Simulation summary

r2SCAN+rVV10 with HSE06 band edges run on monoclinic BaAgScSe3 [P21/m], Ag-on-Ba antisite, in the growth that favours it most finished: formation energy with Fermi level in mid gap = 0.47 eV
DFT (r2SCAN) run on monoclinic IGZO [P2/m], substitutional W on the In site neighboring substitutional Hf on the In site, an ordered alloy finished: transition level above valence band (+3/+2) = 1.52 eV
DFT (r2SCAN) run on orthorhombic DyAgSe2 [P212121], (001) slab, Se termination above DyAg, Se and Se (remark: 4f levels left out) finished: tensile surface stress averaged over directions = 0.6 N/m
DFT (r2SCAN) run on monoclinic Sc4ZrO [C2/c], (001) slab, Sc termination above Sc and O finished: work function = 2.87 eV
DFT (r2SCAN) run on tetragonal Pt3Al [I4/mcm], (110) slab, half a layer of Pt termination above Pt finished: tensile surface stress averaged over directions = 1.5 N/m
DFT (r2SCAN) run on beta-Si3N4 [P63/m], Si on N's site next to interstitial O (remark: Si_N–O_i(+1) can rearrange into a lower defect; the host may rearrange around Si_N–O_i(+1); Si_N–O_i can rearrange into a lower defect) finished: binding energy (positive if they attract) (Si_N(+1) + O_i(0) → Si_N–O_i(+1)) = 3.01 eV
r2SCAN+rVV10 with HSE06 band edges run on monoclinic K3Al2As3 [P21/m], substitutional Ba on the K site, site 2e at 0.95 0.25 0.58 (remark: further charges may be stable) finished: transition level above valence band (+1/0) = 1.97 eV, transition level below conduction band (+1/0) = 0.12 eV
DFT (r2SCAN) run on baddeleyite-type hafnia, substitutional In on the Hf site neighboring substitutional Ca on the Hf site (remark: the host may rearrange around Ca_Hf–In_Hf(0); the host may rearrange around Ca_Hf–In_Hf(-1)) finished: transition level above valence band (0/-1) = 0.28 eV
r2SCAN+U run on monoclinic Ca3Co2O6 [C2/c], (001) slab, O termination above CaCo and, on the other side, Ca termination above O finished: mean surface energy = 1.29 J/m², filled surface states above valence top = 0.63 eV, mean tensile surface stress averaged over directions = -0.8 N/m
DFT (r2SCAN) run on monoclinic Ba2SrCu3F14 [C2/c], neutral Ba-site vacancy, Ba-rich finished: unrelaxed formation energy = 12.91 eV, change of net moment = 0.1 μB
r2SCAN with HSE06 band edges run on orthorhombic arsenic(V) oxide, substitutional Ge on the As site, site 4a at 0.12 0.65 0.9 finished: transition level above valence band (0/-1) = 1.54 eV, transition level below conduction band (0/-1) = 2.23 eV
r2SCAN+rVV10 run on Al4SbAs3 [P-43m], (100) surface, ending in half a plane of SbAs over 2 Al, from the bulk band edges finished: ionization energy = 5.56 eV
r2SCAN with HSE06 band edges run on monoclinic KSi2P3 [C2/c], substitutional As on the Si site, site 8f at 0.22 0.44 0.63, in the growth that favours it most finished: formation energy with Fermi level at valence band top (charge +1) = 0.02 eV, formation energy with Fermi level at valence band top (charge 0) = 1.41 eV, formation energy with Fermi level at valence band top (charge -1) = 3.22 eV
hybrid DFT (HSE06) run on rhombohedral beryllium sulfide [R3m], native Be interstitial (remark: further charges may be stable) finished: transition level above valence band (+2/+1) = 3.18 eV, transition level below conduction band (+2/+1) = 0.92 eV, transition level above valence band (+1/0) = 3.31 eV, transition level below conduction band (+1/0) = 0.79 eV
hybrid DFT (HSE06) run on alpha-gallium nitride, Ga-site vacancy neighboring substitutional Ca on the Ga site (remark: Ca_Ga–v_Ga(+1) can rearrange into a lower defect; the host may rearrange around Ca_Ga–v_Ga(+1); Ca_Ga–v_Ga can rearrange into a lower defect) finished: binding energy (positive if they attract) (Ca_Ga(0) + v_Ga(+1) → Ca_Ga–v_Ga(+1)) = 2.28 eV
r2SCAN+U+rVV10 run on orthorhombic CrOF [Pmmn], (001) slab, F termination above Cr finished: cleavage energy = 28.5 meV/Å², tensile surface stress averaged over directions = 0.2 N/m